Computed values

Q: What does r2SCAN+rVV10 give for Mo(110) on YVO4(100) (zircon structure)?
A: The metal–substrate distance is 1.30 Å.

Task: estimate the r2SCAN+rVV10 result for Ru(0001) on BaF2(110) (fluorite structure).
Answer: metal–substrate distance 2.18 Å

Task: estimate the r2SCAN+rVV10 result for potassium (110)/antifluorite-structured lithium oxide (110).
Answer: metal–substrate distance 2.75 Å

Task: estimate the r2SCAN+rVV10 result for rhodium (111)/rutile-structured tin dioxide (101).
Answer: metal–substrate distance 1.74 Å